Within r2SCAN meta-GGA, ThCr2Si2-type Co2LaSi2 is found to have an energy given off on taking up solid Cu of 0.00 eV per Cu atom and a mass that the first step takes up as Cu of 0.0 %.